Relaxed structures from a DFT study of these cases:
- a Si vacancy with added H near the interface of Si3N4 on Si(001)
- a Si vacancy near the interface of Si3N4 on Si(001)

They can include metastable forms and reference structures, such as a clean host or a free molecule. Learned potentials proposed many of the starting structures, and made any amorphous part.

A periodic cell (H19N72Si162, charge +1), relaxed in r2SCAN:
253
Lattice="11.5491 0 0 0 11.5491 0 0.5542 0.4135 28.1478" pbc="T T T"
N 6.822 3.535 0.025
Si 6.556 8.955 0.03
N 11.371 5.059 0.096
N 6.54 10.642 0.12
H 0.039 6.034 0.266
N 4.006 3.992 0.435
N 4.135 0.243 0.548
Si 9.706 0.457 0.794
Si 9.743 8.466 0.915
Si 9.9 4.554 0.986
Si 2.454 3.498 1.131
Si 5.601 3.812 1.206
Si 2.527 11.54 1.219
Si 2.81 7.716 1.348
Si 5.618 11.418 1.4
Si 5.213 7.828 1.551
Si 9.955 2.355 2.232
Si 2.11 5.659 2.377
Si 9.762 6.379 2.39
Si 5.873 5.797 2.53
Si 9.644 10.174 2.473
Si 5.965 1.916 2.574
Si 2.157 9.64 2.575
Si 2.255 1.82 2.692
Si 5.706 9.674 2.93
Si 8.016 2.127 3.737
Si 0.164 6.013 3.741
Si 0.192 2.113 3.808
Si 7.869 6.012 3.799
Si 0.096 9.839 3.79
Si 3.959 5.737 3.918
Si 7.827 9.802 3.951
Si 4.128 1.9 4.064
Si 3.835 9.697 4.232
Si 0.161 0.178 5.22
Si 7.891 0.219 5.241
Si 7.926 4.029 5.156
Si 0.171 4.054 5.161
Si 0.156 7.878 5.187
Si 4.042 3.884 5.334
Si 7.842 7.843 5.274
Si 3.942 7.661 5.351
Si 3.997 0.083 5.506
Si 9.804 0.114 6.635
Si 2.064 3.961 6.612
Si 6.015 3.963 6.608
Si 9.816 3.973 6.582
Si 5.924 7.772 6.649
Si 9.794 7.788 6.606
Si 2.013 0.138 6.72
Si 6.005 0.123 6.705
Si 2.018 7.778 6.659
Si 2.052 2.074 8.04
Si 5.974 2.068 8.028
Si 9.805 2.051 8.001
Si 2.059 5.857 8.015
Si 5.966 5.856 8.024
Si 9.802 5.863 8.003
Si 2.07 9.7 8.015
Si 5.96 9.697 8.014
Si 9.796 9.701 8.001
Si 4.018 2.049 9.37
Si 7.883 2.03 9.401
Si 11.71 2.046 9.418
Si 7.883 5.824 9.404
Si 11.715 5.823 9.399
Si 4.006 5.85 9.363
Si 4.015 9.692 9.363
Si 7.867 9.663 9.391
Si 11.72 9.66 9.394
Si 4.024 11.626 10.692
Si 7.837 11.614 10.721
Si 11.75 11.611 10.706
Si 7.882 3.922 10.828
Si 11.74 3.949 10.824
Si 4.009 3.954 10.77
Si 7.843 7.738 10.783
Si 11.74 7.727 10.789
Si 4.031 7.76 10.757
Si 9.806 11.621 11.999
Si 9.793 7.692 12.117
Si 2.13 11.614 12.08
Si 5.901 11.566 12.108
Si 2.13 3.93 12.205
Si 5.907 3.898 12.166
Si 9.834 3.935 12.189
Si 2.128 7.68 12.176
Si 5.918 7.689 12.186
Si 9.838 1.925 13.421
Si 9.76 9.718 13.352
Si 2.141 1.947 13.5
Si 5.821 1.928 13.476
Si 5.916 9.633 13.511
Si 2.182 9.694 13.466
Si 5.901 5.765 13.628
Si 9.81 5.855 13.604
Si 2.196 5.809 13.682
Si 11.707 9.41 14.541
Si 7.845 1.91 14.612
Si 11.759 1.922 14.805
Si 7.912 9.639 14.776
Si 3.955 1.866 15.007
Si 7.85 5.757 14.966
Si 11.765 5.949 14.961
Si 4.028 9.556 14.966
Si 4.091 5.686 15.221
Si 7.872 11.628 16.017
Si 7.822 3.667 16.115
Si 11.622 3.87 16.054
Si 7.997 7.764 16.201
Si 0.347 7.959 16.378
Si 3.929 11.437 16.366
Si 4.335 7.731 16.495
Si 3.947 3.609 16.647
Si 11.85 0.778 16.908
Si 9.744 3.184 17.342
N 1.506 8.925 17.271
H 9.791 9.715 17.28
Si 9.869 8.216 17.449
Si 1.821 10.657 17.364
Si 9.593 0.69 17.498
Si 6.047 11.568 17.498
Si 6.285 8.387 17.616
Si 6.14 3.135 17.684
Si 1.657 3.386 17.683
H 1.106 6.762 17.682
N 3.652 7.541 18.112
N 0.985 1.816 18.261
N 6.245 10.023 18.302
N 6.281 1.472 18.501
Si 2.003 7.761 18.521
N 9.774 4.1 18.878
N 6.635 4.279 18.947
N 1.298 4.603 18.893
N 6.172 7.312 18.982
H 6.97 10.06 19.033
N 4.076 5.166 19.367
Si 4.593 6.826 19.378
H 6.999 6.981 19.459
H 3.357 9.572 19.558
Si 1.288 10.451 19.633
Si 9.932 11.14 19.575
Si 8.206 4.096 19.685
Si 11.315 4.373 19.739
Si 9.874 8.698 19.74
N 11.212 9.869 19.735
N 2.468 9.198 19.881
Si 0.599 1.496 19.998
Si 2.436 5.239 20.042
N 1.8 6.871 20.089
Si 6.425 1.712 20.242
Si 5.346 4.312 20.174
N 8.754 10.046 20.176
N 10.577 0.885 20.426
H 9.902 1.635 20.573
N 7.834 2.643 20.635
N 0.42 3.031 20.624
N 5.093 2.732 20.689
N 1.609 11.772 20.715
H 4.114 10.732 20.841
N 9.189 7.757 21.026
N 8.363 5.081 21.108
N 4.213 7.275 21.084
Si 2.658 7.97 21.133
H 6.058 8.75 21.054
N 10.979 5.206 21.257
N 6.021 0.635 21.546
Si 8.284 9.221 21.645
N 2.878 4.714 21.689
N 5.687 5.139 21.66
H 6.51 5.728 21.697
Si 9.57 6.185 21.712
N 6.562 9.289 21.756
N 3.973 10.626 21.846
Si 8.274 3.624 22.014
Si 11.222 3.597 22.025
Si 4.885 1.872 22.169
Si 4.215 5.855 22.156
Si 2.62 11.7 22.174
N 3.154 1.782 22.309
Si 5.686 10.665 22.325
N 9.777 2.872 22.398
H 11.411 8.887 22.428
Si 2.463 3.324 22.716
N 2.261 8.307 22.723
H 10.96 11.677 22.778
N 11.201 8.021 22.911
N 0.807 3.165 23.178
N 8.912 9.565 23.253
N 9.283 6.422 23.449
N 7.951 3.833 23.723
Si 1.082 7.546 23.683
N 2.068 11.003 23.701
N 5.42 2.088 23.822
Si 9.778 8.103 23.824
N 10.857 11.573 23.789
N 8.213 0.999 23.867
Si 9.101 2.466 23.915
N 4.173 6.11 23.872
N 1.351 5.927 24
N 6.049 10.893 24.017
Si 2.621 9.381 24.061
H 4.355 7.98 24.155
Si 9.203 11.122 24.182
N 3.095 3.681 24.258
H 0.563 5.459 24.444
Si 6.579 0.949 24.461
Si 8.358 5.344 24.499
N 4.242 8.939 24.485
Si 2.791 5.334 24.707
Si 0.779 11.637 24.728
Si 11.99 2.848 24.8
N 7.019 6.344 24.874
Si 4.42 2.886 25.025
Si 5.447 5.74 24.979
N 10.29 2.574 25.06
N 1.391 8.556 25.07
Si 5.488 9.815 25.239
N 1.283 1.577 25.496
N 10.11 8.442 25.518
N 5.189 4.233 25.745
N 11.938 4.197 25.851
N 8.803 10.872 25.859
N 9.082 4.903 26.028
Si 11.696 9.085 26.149
N 11.924 10.767 26.093
N 6.561 1.051 26.202
Si 10.314 3.781 26.243
N 3.901 1.808 26.282
N 6.966 8.871 26.269
Si 8.82 9.253 26.336
Si 6.747 7.115 26.436
N 2.777 5.42 26.454
N 5.149 6.609 26.537
N 4.692 10.622 26.479
Si 2.284 1.777 26.919
H 3.944 10.111 26.928
Si 7.983 0.412 27.041
Si 5 0.682 26.969
Si 4.408 5.14 27.043
Si 1.392 4.644 27.137
H 10.323 3.284 27.619
Si 8.545 5.093 27.692
N 7.749 6.594 27.69
Si 11.997 11.096 27.781
N 9.02 1.347 27.913
N 2.03 3.243 27.911
N 11.618 9.258 27.939
N 8.845 9.006 28.041
N 2.022 11.932 27.968
H 7.727 2.984 28.128
H 8.349 7.317 28.076
H 2.973 8.287 28.064

A periodic cell (H19N72Si162, charge +1), relaxed in r2SCAN:
253
Lattice="11.5491 0 0 0 11.5491 0 0.5542 0.4135 28.1478" pbc="T T T"
N 6.824 3.538 0.024
Si 6.552 8.959 0.029
N 11.372 5.059 0.1
N 6.537 10.645 0.12
H 0.039 6.036 0.266
N 4.007 3.988 0.437
N 4.133 0.247 0.549
Si 9.701 0.457 0.797
Si 9.738 8.467 0.919
Si 9.898 4.557 0.985
Si 2.455 3.496 1.133
Si 5.603 3.811 1.205
Si 2.527 11.54 1.22
Si 2.81 7.715 1.347
Si 5.616 11.419 1.4
Si 5.212 7.829 1.55
Si 9.954 2.356 2.232
Si 2.11 5.658 2.376
Si 9.76 6.379 2.391
Si 5.873 5.797 2.529
Si 9.64 10.175 2.477
Si 5.966 1.916 2.573
Si 2.157 9.639 2.575
Si 2.256 1.818 2.694
Si 5.705 9.675 2.929
Si 8.017 2.125 3.737
Si 0.165 6.011 3.739
Si 0.191 2.111 3.806
Si 7.868 6.01 3.8
Si 0.095 9.838 3.788
Si 3.96 5.735 3.918
Si 7.825 9.801 3.953
Si 4.13 1.897 4.064
Si 3.834 9.696 4.231
Si 0.162 0.177 5.218
Si 7.892 0.218 5.241
Si 7.926 4.026 5.155
Si 0.172 4.051 5.158
Si 0.158 7.877 5.182
Si 4.044 3.881 5.333
Si 3.944 7.659 5.348
Si 7.842 7.841 5.273
Si 3.999 0.081 5.506
Si 9.806 0.111 6.633
Si 2.066 3.957 6.608
Si 6.016 3.957 6.609
Si 9.819 3.969 6.578
Si 5.925 7.769 6.648
Si 9.797 7.786 6.601
Si 2.014 0.136 6.718
Si 6.007 0.12 6.706
Si 2.019 7.776 6.654
Si 9.808 2.048 7.998
Si 2.054 2.071 8.038
Si 5.977 2.063 8.032
Si 2.06 5.855 8.008
Si 5.969 5.851 8.021
Si 9.807 5.86 7.995
Si 2.072 9.697 8.012
Si 5.963 9.693 8.013
Si 9.8 9.696 7.998
Si 4.018 2.044 9.369
Si 7.891 2.024 9.402
Si 11.713 2.042 9.416
Si 4.006 5.846 9.355
Si 7.891 5.819 9.394
Si 11.719 5.821 9.392
Si 4.017 9.687 9.359
Si 7.872 9.656 9.388
Si 11.724 9.655 9.391
Si 4.024 11.619 10.69
Si 7.848 11.605 10.72
Si 11.753 11.606 10.703
Si 7.891 3.923 10.822
Si 11.744 3.947 10.817
Si 4.008 3.953 10.764
Si 7.854 7.728 10.775
Si 11.745 7.721 10.786
Si 4.033 7.753 10.751
Si 9.816 11.603 12.005
Si 9.799 7.685 12.115
Si 2.13 11.601 12.079
Si 5.906 11.562 12.096
Si 2.13 3.927 12.202
Si 5.911 3.907 12.152
Si 9.842 3.936 12.185
Si 2.133 7.667 12.171
Si 5.926 7.676 12.169
Si 5.831 1.936 13.448
Si 9.843 1.921 13.408
Si 9.789 9.699 13.365
Si 2.142 1.94 13.491
Si 5.935 9.62 13.483
Si 2.173 9.678 13.466
Si 5.9 5.765 13.626
Si 9.82 5.853 13.608
Si 2.198 5.803 13.687
Si 7.848 1.922 14.592
Si 11.72 9.359 14.587
Si 11.758 1.924 14.796
Si 7.92 9.629 14.764
Si 4.051 9.526 14.932
Si 3.973 1.884 14.974
Si 7.852 5.757 14.957
Si 11.774 5.948 14.976
Si 4.09 5.686 15.229
Si 7.863 11.633 15.982
Si 7.82 3.672 16.104
Si 11.631 3.861 16.055
Si 7.987 7.759 16.195
Si 3.997 11.438 16.283
Si 4.322 7.73 16.515
Si 0.39 7.919 16.489
Si 3.95 3.599 16.648
Si 11.82 0.794 16.905
Si 1.861 10.656 17.099
H 9.785 9.732 17.246
Si 9.742 3.197 17.331
N 1.529 8.982 17.296
Si 9.858 8.235 17.432
Si 9.563 0.707 17.473
Si 6.069 11.567 17.495
Si 6.28 8.384 17.619
Si 6.146 3.135 17.681
Si 1.655 3.357 17.692
H 1.033 6.882 17.733
N 3.635 7.557 18.123
N 0.971 1.781 18.282
N 6.284 10.024 18.272
N 6.291 1.47 18.496
Si 2.039 7.902 18.642
H 1.855 11.073 18.608
N 9.779 4.1 18.872
N 6.644 4.28 18.938
N 1.304 4.586 18.884
N 6.162 7.323 18.992
H 6.98 10.059 19.029
N 4.091 5.17 19.357
Si 4.577 6.847 19.394
H 6.987 6.976 19.46
Si 9.859 11.186 19.556
Si 8.21 4.098 19.681
Si 11.321 4.377 19.737
Si 9.82 8.724 19.714
N 11.147 9.939 19.663
N 2.348 9.168 19.947
Si 1.217 10.352 19.915
Si 0.552 1.489 20.027
Si 2.455 5.22 20.029
N 1.823 6.827 20.096
Si 6.42 1.713 20.241
Si 5.355 4.322 20.169
N 8.712 10.066 20.174
N 10.514 0.912 20.42
H 9.858 1.671 20.596
N 7.83 2.649 20.637
N 0.413 3.032 20.629
N 5.095 2.741 20.683
N 1.515 11.762 20.833
H 3.925 10.36 20.901
N 9.186 7.777 21.018
N 8.366 5.091 21.098
N 4.203 7.277 21.1
Si 2.632 7.972 21.142
H 6.045 8.743 21.055
N 10.979 5.215 21.252
N 6.009 0.637 21.543
N 2.89 4.695 21.683
N 5.694 5.144 21.659
H 6.501 5.755 21.687
Si 9.57 6.199 21.703
Si 8.263 9.231 21.65
N 6.544 9.286 21.759
N 3.948 10.593 21.896
Si 8.267 3.639 22.013
Si 11.22 3.612 22.03
Si 4.887 1.88 22.164
Si 4.214 5.854 22.154
Si 2.63 11.698 22.221
N 3.16 1.779 22.311
Si 5.661 10.665 22.312
N 9.772 2.89 22.398
H 11.421 8.906 22.467
Si 2.464 3.322 22.718
N 2.268 8.289 22.753
H 10.961 11.689 22.787
N 11.202 8.025 22.919
N 0.806 3.165 23.178
N 8.906 9.572 23.252
N 9.276 6.432 23.44
N 7.943 3.843 23.722
Si 1.081 7.544 23.702
N 2.068 11.005 23.74
N 5.42 2.094 23.818
Si 9.773 8.109 23.826
N 10.854 11.574 23.796
N 8.209 1.004 23.864
Si 9.093 2.474 23.912
N 4.172 6.099 23.873
N 1.344 5.921 24.009
N 6.035 10.896 24.01
Si 2.629 9.375 24.073
H 4.361 7.975 24.167
Si 9.197 11.128 24.183
N 3.088 3.676 24.264
Si 6.573 0.948 24.456
Si 8.355 5.353 24.495
H 0.562 5.455 24.466
N 4.239 8.924 24.523
Si 2.789 5.331 24.708
Si 0.77 11.636 24.746
Si 11.986 2.85 24.802
N 7.016 6.35 24.874
Si 4.419 2.886 25.025
Si 5.445 5.737 24.98
N 10.284 2.58 25.056
N 1.383 8.556 25.088
Si 5.486 9.818 25.24
N 1.273 1.579 25.506
N 10.101 8.444 25.521
N 5.189 4.23 25.748
N 11.934 4.196 25.857
N 8.795 10.876 25.857
N 9.08 4.912 26.024
N 11.902 10.769 26.107
N 6.558 1.053 26.199
Si 10.309 3.784 26.241
Si 11.69 9.085 26.158
N 3.897 1.808 26.282
N 6.964 8.874 26.272
Si 8.814 9.257 26.338
Si 6.744 7.118 26.437
N 2.776 5.416 26.456
N 5.148 6.605 26.541
N 4.695 10.626 26.484
Si 2.28 1.778 26.923
H 3.945 10.113 26.929
Si 7.978 0.415 27.039
Si 4.998 0.685 26.97
Si 4.408 5.136 27.045
Si 1.391 4.644 27.14
H 10.308 3.286 27.617
Si 8.544 5.097 27.69
N 7.747 6.598 27.69
Si 11.992 11.094 27.792
N 9.018 1.347 27.914
N 2.028 3.242 27.916
N 8.841 9.01 28.043
N 11.616 9.255 27.95
N 2.019 11.931 27.971
H 7.729 2.987 28.126
H 8.349 7.321 28.074
H 2.973 8.285 28.064

A periodic cell (H19N72Si162, net moment 1 μB), relaxed in r2SCAN:
253
Lattice="11.5491 0 0 0 11.5491 0 0.5542 0.4135 28.1478" pbc="T T T"
N 6.825 3.542 0.03
Si 6.554 8.96 0.022
N 11.372 5.062 0.11
N 6.542 10.647 0.126
H 0.032 6.04 0.269
N 4.004 3.987 0.44
N 4.132 0.25 0.552
Si 9.701 0.456 0.801
Si 9.738 8.47 0.913
Si 9.894 4.557 0.984
Si 2.451 3.497 1.134
Si 5.599 3.812 1.207
Si 2.525 11.544 1.218
Si 2.805 7.716 1.347
Si 5.614 11.419 1.4
Si 5.21 7.831 1.547
Si 9.947 2.354 2.24
Si 2.103 5.66 2.38
Si 9.753 6.378 2.397
Si 5.864 5.798 2.533
Si 9.634 10.17 2.482
Si 5.961 1.915 2.578
Si 2.148 9.639 2.575
Si 2.248 1.819 2.697
Si 5.698 9.672 2.931
Si 8.009 2.122 3.745
Si 0.156 6.006 3.744
Si 0.184 2.107 3.813
Si 7.86 6.005 3.804
Si 0.087 9.835 3.791
Si 3.95 5.731 3.922
Si 7.816 9.799 3.957
Si 4.121 1.892 4.067
Si 3.823 9.697 4.231
Si 0.152 0.172 5.227
Si 7.882 0.213 5.25
Si 0.159 4.047 5.168
Si 7.913 4.021 5.164
Si 0.146 7.873 5.19
Si 4.027 3.874 5.337
Si 7.833 7.838 5.278
Si 3.932 7.657 5.351
Si 3.987 11.624 5.514
Si 9.795 0.104 6.642
Si 5.997 3.948 6.61
Si 2.051 3.95 6.618
Si 9.806 3.964 6.589
Si 5.912 7.766 6.645
Si 9.784 7.783 6.609
Si 2.002 0.127 6.727
Si 5.995 0.11 6.714
Si 2.006 7.774 6.66
Si 9.793 2.04 8.009
Si 2.036 2.061 8.049
Si 5.958 2.053 8.037
Si 2.045 5.85 8.015
Si 5.943 5.845 8.009
Si 9.789 5.857 8.006
Si 2.058 9.691 8.026
Si 5.95 9.681 8.022
Si 9.787 9.691 8.01
Si 4 2.031 9.379
Si 7.871 2.014 9.408
Si 11.695 2.028 9.43
Si 7.853 5.822 9.383
Si 11.703 5.825 9.402
Si 3.995 5.851 9.357
Si 7.858 9.64 9.398
Si 11.707 9.642 9.407
Si 4.005 9.669 9.37
Si 4.003 11.601 10.699
Si 7.821 11.592 10.725
Si 11.734 11.591 10.722
Si 7.86 3.927 10.804
Si 11.731 3.942 10.816
Si 3.998 3.953 10.756
Si 4.002 7.74 10.772
Si 7.835 7.707 10.785
Si 11.727 7.713 10.807
Si 9.78 11.569 12.014
Si 9.768 7.671 12.128
Si 2.116 11.561 12.1
Si 5.882 11.552 12.11
Si 2.128 3.94 12.193
Si 5.895 3.901 12.153
Si 9.806 3.96 12.159
Si 2.115 7.696 12.208
Si 5.903 7.684 12.183
Si 9.814 1.938 13.338
Si 2.148 1.941 13.442
Si 9.76 9.642 13.361
Si 5.809 1.932 13.459
Si 5.869 9.624 13.521
Si 2.071 9.655 13.52
Si 5.912 5.764 13.622
Si 9.843 5.832 13.632
Si 2.175 5.801 13.69
Si 7.841 1.909 14.582
Si 11.74 1.909 14.684
Si 7.879 9.631 14.756
Si 11.608 9.612 14.757
Si 3.945 1.883 14.991
Si 7.863 5.742 14.966
Si 3.966 9.577 14.975
Si 11.788 5.89 15.052
Si 4.101 5.718 15.2
Si 7.846 11.627 15.99
Si 7.881 3.644 16.109
Si 11.717 3.744 16.104
Si 11.564 11.574 16.051
Si 7.997 7.756 16.192
Si 3.889 11.471 16.367
Si 4.306 7.758 16.505
Si 0.413 7.91 16.479
Si 3.999 3.661 16.603
Si 9.813 3.115 17.33
N 1.544 8.996 17.298
H 9.743 9.667 17.275
Si 9.678 0.61 17.363
Si 1.74 10.741 17.397
Si 9.876 8.174 17.462
Si 6.026 11.588 17.484
Si 6.281 8.397 17.611
Si 6.173 3.148 17.669
Si 1.812 3.428 17.75
H 1.049 6.891 17.735
N 3.643 7.538 18.111
N 6.293 10.042 18.25
H 2.373 1.242 18.405
N 6.282 1.486 18.494
Si 2.054 7.934 18.632
N 1.675 1.931 18.656
N 9.794 4.054 18.871
N 6.648 4.291 18.936
N 1.288 4.666 18.875
N 6.165 7.342 18.992
H 6.992 10.088 19.004
N 4.086 5.184 19.375
Si 4.58 6.86 19.393
H 6.994 7.001 19.457
Si 9.988 11.162 19.509
Si 8.221 4.094 19.667
Si 11.329 4.4 19.735
Si 9.866 8.734 19.73
N 11.202 9.886 19.721
Si 1.309 10.43 19.705
N 2.42 9.207 19.919
Si 2.44 5.265 20.045
Si 0.759 1.532 20.105
N 1.825 6.874 20.11
Si 6.422 1.724 20.238
Si 5.357 4.335 20.17
N 8.767 10.115 20.167
N 10.663 0.964 20.25
H 10.003 1.732 20.329
N 7.834 2.651 20.629
N 5.099 2.755 20.689
N 0.426 3.081 20.651
H 3.909 10.311 20.945
N 1.576 11.723 20.856
N 9.18 7.8 21.028
H 6.078 8.774 21.034
N 8.366 5.096 21.085
N 4.212 7.295 21.104
Si 2.648 8.027 21.127
N 10.967 5.245 21.251
N 6.011 0.653 21.547
Si 8.292 9.274 21.626
N 2.885 4.718 21.696
N 5.696 5.155 21.666
H 6.498 5.773 21.685
Si 9.556 6.218 21.693
N 6.573 9.316 21.741
N 3.972 10.583 21.931
Si 8.272 3.643 21.999
Si 11.211 3.64 22.032
Si 4.885 1.891 22.163
Si 4.214 5.874 22.151
Si 2.647 11.684 22.228
N 3.16 1.785 22.325
Si 5.679 10.677 22.308
N 9.774 2.892 22.395
H 11.422 8.882 22.396
Si 2.461 3.335 22.716
N 2.282 8.31 22.753
H 10.99 11.659 22.789
N 11.209 8.038 22.916
N 0.801 3.188 23.185
N 8.916 9.596 23.25
N 9.268 6.449 23.437
N 7.946 3.856 23.714
Si 1.089 7.562 23.689
N 5.421 2.101 23.824
Si 9.777 8.128 23.809
N 2.09 11.017 23.768
N 10.864 11.586 23.799
N 8.213 1.016 23.872
Si 9.095 2.487 23.905
N 4.173 6.109 23.879
N 1.345 5.94 24.014
N 6.048 10.902 24.013
Si 2.64 9.385 24.074
H 4.369 7.981 24.174
Si 9.205 11.14 24.179
N 3.085 3.685 24.268
Si 6.576 0.957 24.456
Si 8.353 5.366 24.486
H 0.556 5.476 24.456
N 4.244 8.923 24.544
Si 2.788 5.341 24.706
Si 0.78 11.643 24.748
Si 11.983 2.861 24.801
N 7.012 6.356 24.88
Si 4.416 2.893 25.023
Si 5.442 5.742 24.981
N 10.281 2.589 25.057
N 1.389 8.563 25.089
Si 5.492 9.827 25.238
N 1.268 1.591 25.514
N 10.105 8.452 25.514
N 5.189 4.234 25.752
N 11.929 4.204 25.864
N 8.8 10.884 25.86
N 9.075 4.922 26.023
Si 11.693 9.091 26.149
N 11.902 10.777 26.11
N 6.56 1.061 26.205
Si 10.303 3.794 26.238
N 3.896 1.816 26.287
N 6.968 8.879 26.276
Si 8.82 9.263 26.332
Si 6.743 7.122 26.438
N 2.775 5.421 26.46
N 4.705 10.632 26.489
N 5.149 6.607 26.55
Si 2.278 1.785 26.922
H 3.941 10.124 26.914
Si 7.98 0.418 27.038
Si 4.999 0.694 26.969
Si 4.406 5.139 27.045
Si 1.39 4.65 27.142
H 10.291 3.295 27.616
Si 8.541 5.104 27.686
N 7.743 6.603 27.697
Si 11.992 11.096 27.792
N 9.017 1.348 27.922
N 2.024 3.247 27.92
N 11.618 9.258 27.95
N 8.845 9.013 28.04
N 2.017 11.938 27.973
H 7.728 2.991 28.126
H 8.354 7.325 28.07
H 2.967 8.283 28.065
